Q: What does DFT-r2SCAN give for Fe2TiSi(110) surface [Fm-3m] (spin-paired calculation)?
A: The surface energy γ is 3.0 J m⁻².